Calculated properties

[DFT (r2SCAN)] AgTeF6 (Fm-3m, no. 225): a = 8.602 Å, volumetric mass density = 3.647 g cm⁻³, mean NN distance = 2.028 Å, d_min(F–first shell) = 1.987 Å, longest F–X distance (X = first-shell neighbor) = 1.987 Å
[DFT (PBEsol)] ordered Hg0.25Mg0.75Se0.75Te0.25 (P3m1, no. 156), (11-20) biaxial strain, ε = -1.2%: wavenumber of the lowest-lying optical phonon at the Brillouin zone centre (negative if imaginary) = 21.29 cm⁻¹
[DFT (r2SCAN)] CdIn2GeSbAs3 (Cm) (remark: without LO-TO splitting): ω_max(Γ) = 249 cm⁻¹
[hybrid DFT (HSE06)] In2AlLaO6 (R-3, no. 148): E_f = -2.39 eV/atom